DFT results

HSE06 gives triclinic Gd3CuO6 (gadolinium copper oxide) (space group No. 2) a calculated band gap of 1.90 eV. vdW-DF3-opt1 predicts that a slab model of the (001) surface of Zr4NbC4 (zirconium niobium carbide) (roughly 9 angstroms thick, using the ordered phase's crystallographic axes) has a density of states within about 0.2 eV of the Fermi level of 0.426 states/eV per atom. HSE06 gives a slab model of the (100) surface of Y-Zn-Al compound Y2Zn2Al (film thickness ~10 Å, plane indexed on the ordered lattice, Gd replacing the outermost Y atoms) a work function of 2.77 eV. GW (G0W0 from r2SCAN) gives a Se-on-Br substitution in monoclinic C2NH8Br (space group No. 11) (1 out of 4) a calculated widest gap near the Fermi level of 3.322 eV and a calculated gap between filled and empty levels of 3.153 eV. RPA@r2SCAN predicts that tetragonal Pd-Pt-Al compound Pd5PtAl2 (space group No. 139) (remark: doubtful: the cell and its end members may not have kept one structure) has an energy of mixing from Pt3Al and Pd3Al in the Pm-3m structure of -23.25 meV/atom. PBEsol predicts that Mo substituting for V (site 1 of 2) in Ta2NbV2N5 (space group P3m1) (1 in 8) has a substitution energy of 1.18 eV. HSE06 predicts that rhombohedral LaCr6S8 (lanthanum chromium sulfide) (space group No. 148) has a density of states within about 0.4 eV of the Fermi level of 0.368 states/eV per atom. r2SCAN gives a Co-on-Pt substitution in tetragonal Pt-Ni-Cu-Al compound PtNi3CuAl3 (space group No. 99) (1 out of 4) a lattice constant a of 2.886 Å, a lattice constant c of 11.50 Å, a mean distance from the doped site to its 14 nearest neighbours of 2.690 Å and a change in volume per atom of -1.340 %.